DFT results

At the r2SCAN + SOC level, C4H4CuIN2S (P-1) shows a VB spin splitting of 0.00 meV, a spin-splitting coefficient αVB of 0.00 eV Å, a magnitude of the conduction-band spin splitting of 0.00 meV and a conduction band spin splitting parameter αc of 0.00 eV Å.
At the r2SCAN + SOC level, CsNa2Pb2Br7 (I4/mmm) shows a VB spin splitting of 0.00 meV, a spin-splitting coefficient αVB of 0.00 eV Å, a magnitude of the conduction-band spin splitting of 0.00 meV and a conduction band spin splitting parameter αc of 0.00 eV Å.